Calculated properties

With r²SCAN+U, we obtain for AgMnPdO4 (space group Imma) a volume per atom of 12.1 Å^3/atom. Calculations on CsCe2Se5 (space group Cmcm) with r²SCAN+rVV10 yield a volume per atom of 31.9 Å^3/atom. Calculations on Li5RuO6 (space group C2/m) with r2SCAN yield a volume per atom of 8.4 Å^3/atom. Calculations on At1 Ba8 Bi5 (space group I-4) with r²SCAN+rVV10 yield a volume per atom of 43.0 Å^3/atom. Calculations on Cd2 O5 Te1 (space group C2/c) with r2SCAN yield a volume per atom of 12.9 Å^3/atom. Calculations on Pd9Au2Bi (space group P4/mmm) with r2SCAN yield a volume per atom of 16.1 Å^3/atom. With r2SCAN, we obtain for Ca1 Hf4 Rh5 (space group P4/mmm) a volume per atom of 18.0 Å^3/atom. With r2SCAN, we obtain for Ca1 Ce1 F8 Na2 (space group I-4m2) a volume per atom of 13.4 Å^3/atom.